DFT results

CsNaCd2Sb2 (P-3m1) by PBEsol → elastic modulus C33 29.38 GPa, elastic modulus C44 13.69 GPa, ν_VRH 0.252, polycrystalline longitudinal elastic wave velocity vl 2.951 km s⁻¹, vt (polycrystal) 1.698 km s⁻¹, Debye characteristic temperature from elastic data 177.8 K
NbPtSe2Te2 (P-3m1) by rVV10 → elastic modulus C33 37.29 GPa, elastic modulus C44 19.20 GPa, ν_VRH 0.256
BaAu2Si (P63/mmc), on the lattice of BaNi2Si by PBEsol → elastic modulus C33 182.7 GPa, elastic modulus C44 53.28 GPa, ν_VRH 0.387, polycrystalline longitudinal elastic wave velocity vl 4.377 km s⁻¹, vt (polycrystal) 1.881 km s⁻¹, Debye characteristic temperature from elastic data 236.3 K
MgPd5Cd2 (I4/mmm) by r²SCAN → elastic modulus C33 147.6 GPa, elastic modulus C44 82.35 GPa, ν_VRH 0.365, polycrystalline longitudinal elastic wave velocity vl 4.319 km s⁻¹, vt (polycrystal) 1.992 km s⁻¹, Debye characteristic temperature from elastic data 264.8 K
Ni5Sn2 (P4/mmm), using the Pt5Sn2 cell parameters by r²SCAN → elastic modulus C33 54.42 GPa, elastic modulus C44 26.61 GPa, ν_VRH 0.174, polycrystalline longitudinal elastic wave velocity vl 2.867 km s⁻¹, vt (polycrystal) 1.801 km s⁻¹, Debye characteristic temperature from elastic data 227.2 K
V8N (P4_2/mnm) by PBEsol → elastic modulus C33 354.4 GPa, elastic modulus C44 57.69 GPa, ν_VRH 0.353, polycrystalline longitudinal elastic wave velocity vl 6.984 km s⁻¹, vt (polycrystal) 3.327 km s⁻¹, Debye characteristic temperature from elastic data 485.0 K
Cu6SnGe (P4/mmm) by PBEsol → elastic modulus C33 181.9 GPa, elastic modulus C44 55.12 GPa, ν_VRH 0.352, polycrystalline longitudinal elastic wave velocity vl 4.671 km s⁻¹, vt (polycrystal) 2.233 km s⁻¹, Debye characteristic temperature from elastic data 317.7 K
BaMgAg2Nb2O8 (P-3), using the BaMgAg2As2O8 cell parameters by r²SCAN → elastic modulus C33 162.9 GPa, elastic modulus C44 33.46 GPa, ν_VRH 0.374, polycrystalline longitudinal elastic wave velocity vl 5.269 km s⁻¹, vt (polycrystal) 2.360 km s⁻¹, Debye characteristic temperature from elastic data 332.4 K
Ba2Pd6GaAs (R-3m) by r²SCAN → elastic modulus C33 109.2 GPa, elastic modulus C44 17.10 GPa, ν_VRH 0.384, polycrystalline longitudinal elastic wave velocity vl 3.811 km s⁻¹, vt (polycrystal) 1.654 km s⁻¹, Debye characteristic temperature from elastic data 198.8 K
ZrNbInC (P-3m1) by r²SCAN → elastic modulus C33 257.1 GPa, elastic modulus C44 95.82 GPa, ν_VRH 0.225, polycrystalline longitudinal elastic wave velocity vl 6.035 km s⁻¹, vt (polycrystal) 3.593 km s⁻¹, Debye characteristic temperature from elastic data 460.1 K
AgAlS2 (P3m1) by r²SCAN → elastic modulus C33 188.9 GPa, elastic modulus C44 21.33 GPa, ν_VRH 0.322, polycrystalline longitudinal elastic wave velocity vl 5.383 km s⁻¹, vt (polycrystal) 2.759 km s⁻¹, Debye characteristic temperature from elastic data 348.8 K
Zr6RuGa2 (P-62m) by PBEsol → elastic modulus C33 165.6 GPa, elastic modulus C44 56.51 GPa, ν_VRH 0.314, polycrystalline longitudinal elastic wave velocity vl 5.028 km s⁻¹, vt (polycrystal) 2.620 km s⁻¹, Debye characteristic temperature from elastic data 323.6 K
ZrNi4Zn2Ge (P4/mmm) by PBEsol → elastic modulus C33 183.3 GPa, elastic modulus C44 72.14 GPa, ν_VRH 0.371, polycrystalline longitudinal elastic wave velocity vl 5.161 km s⁻¹, vt (polycrystal) 2.336 km s⁻¹, Debye characteristic temperature from elastic data 335.6 K
Ca2Ir4InSi3 (P-4m2) by PBEsol → elastic modulus C33 229.2 GPa, elastic modulus C44 42.08 GPa, ν_VRH 0.357, polycrystalline longitudinal elastic wave velocity vl 4.719 km s⁻¹, vt (polycrystal) 2.223 km s⁻¹, Debye characteristic temperature from elastic data 287.0 K
NbVRh6 (P-6m2) by r²SCAN → elastic modulus C33 520.5 GPa, elastic modulus C44 113.6 GPa, ν_VRH 0.285, polycrystalline longitudinal elastic wave velocity vl 6.359 km s⁻¹, vt (polycrystal) 3.486 km s⁻¹, Debye characteristic temperature from elastic data 480.6 K
MoN (P63/mmc) by r²SCAN → elastic modulus C33 768.5 GPa, elastic modulus C44 228.8 GPa, ν_VRH 0.253, polycrystalline longitudinal elastic wave velocity vl 8.539 km s⁻¹, vt (polycrystal) 4.909 km s⁻¹, Debye characteristic temperature from elastic data 752.7 K
GaO (P4_12_12) by r²SCAN → elastic modulus C33 209.4 GPa, elastic modulus C44 44.98 GPa, ν_VRH 0.338
CsK5Sb2 (P3m1) by LDA → elastic modulus C33 34.72 GPa, elastic modulus C44 5.62 GPa, ν_VRH 0.295, polycrystalline longitudinal elastic wave velocity vl 3.043 km s⁻¹, vt (polycrystal) 1.640 km s⁻¹, Debye characteristic temperature from elastic data 159.2 K
ZrSe2 (R-3m) by vdW-DF2 → elastic modulus C33 27.92 GPa, elastic modulus C44 2.08 GPa, ν_VRH 0.303
CsLi2Br3 (P-4m2) by AM05 → elastic modulus C33 21.46 GPa, elastic modulus C44 9.23 GPa, ν_VRH 0.296, polycrystalline longitudinal elastic wave velocity vl 2.739 km s⁻¹, vt (polycrystal) 1.474 km s⁻¹, Debye characteristic temperature from elastic data 156.1 K
Mg2ZrRu4Ge (P4/mmm) by PBEsol → elastic modulus C33 264.2 GPa, elastic modulus C44 92.17 GPa, ν_VRH 0.311, polycrystalline longitudinal elastic wave velocity vl 5.717 km s⁻¹, vt (polycrystal) 2.995 km s⁻¹, Debye characteristic temperature from elastic data 406.5 K
CsRbCdFeH6 (P3m1) by PBEsol → elastic modulus C33 137.8 GPa, elastic modulus C44 6.21 GPa, ν_VRH 0.265, polycrystalline longitudinal elastic wave velocity vl 3.154 km s⁻¹, vt (polycrystal) 1.784 km s⁻¹, Debye characteristic temperature from elastic data 234.9 K
Ba2PBr (R-3m) by PBEsol → elastic modulus C33 40.35 GPa, elastic modulus C44 19.21 GPa, ν_VRH 0.267, polycrystalline longitudinal elastic wave velocity vl 3.423 km s⁻¹, vt (polycrystal) 1.930 km s⁻¹, Debye characteristic temperature from elastic data 193.8 K
Ni2AuCuSn4 (P-3m1) by PBEsol → elastic modulus C33 177.7 GPa, elastic modulus C44 64.25 GPa, ν_VRH 0.331, polycrystalline longitudinal elastic wave velocity vl 4.181 km s⁻¹, vt (polycrystal) 2.101 km s⁻¹, Debye characteristic temperature from elastic data 266.1 K
HfZrTi2Fe2Ru2 (P-4m2) by r²SCAN → elastic modulus C33 383.4 GPa, elastic modulus C44 75.78 GPa, ν_VRH 0.289, polycrystalline longitudinal elastic wave velocity vl 5.899 km s⁻¹, vt (polycrystal) 3.212 km s⁻¹, Debye characteristic temperature from elastic data 432.4 K
Ti2Ge (I4/mcm) by PBEsol → elastic modulus C33 275.4 GPa, elastic modulus C44 121.8 GPa, ν_VRH 0.216, polycrystalline longitudinal elastic wave velocity vl 6.763 km s⁻¹, vt (polycrystal) 4.070 km s⁻¹, Debye characteristic temperature from elastic data 534.2 K
Fe5WSi4 (P4/mmm) by HSE06 → elastic modulus C33 536.9 GPa, elastic modulus C44 134.9 GPa, ν_VRH 0.284, polycrystalline longitudinal elastic wave velocity vl 7.465 km s⁻¹, vt (polycrystal) 4.102 km s⁻¹, Debye characteristic temperature from elastic data 621.9 K
TiSn2NbSe8 (P3m1), using the TiSn2NbS8 cell parameters by r2SCAN+D3(BJ) → elastic modulus C33 101.4 GPa, elastic modulus C44 24.32 GPa, ν_VRH 0.284
Ca2Ir4GaSi3 (P-4m2) by r²SCAN → elastic modulus C33 232.0 GPa, elastic modulus C44 53.64 GPa, ν_VRH 0.341, polycrystalline longitudinal elastic wave velocity vl 4.942 km s⁻¹, vt (polycrystal) 2.428 km s⁻¹, Debye characteristic temperature from elastic data 315.8 K
Sc4Sb2PS (P4/mmm) by HSE06 → elastic modulus C33 193.1 GPa, elastic modulus C44 41.36 GPa, ν_VRH 0.234, polycrystalline longitudinal elastic wave velocity vl 5.841 km s⁻¹, vt (polycrystal) 3.441 km s⁻¹, Debye characteristic temperature from elastic data 406.1 K
Hf4MoN4 (I4/m), using the Hf4ZrN4 cell parameters by PBEsol → elastic modulus C33 532.0 GPa, elastic modulus C44 121.7 GPa, ν_VRH 0.234, polycrystalline longitudinal elastic wave velocity vl 5.482 km s⁻¹, vt (polycrystal) 3.231 km s⁻¹, Debye characteristic temperature from elastic data 456.3 K
Ti6AgSe8 (R-3) by PBEsol → elastic modulus C33 126.0 GPa, elastic modulus C44 9.96 GPa, ν_VRH 0.417, polycrystalline longitudinal elastic wave velocity vl 3.548 km s⁻¹, vt (polycrystal) 1.335 km s⁻¹, Debye characteristic temperature from elastic data 163.2 K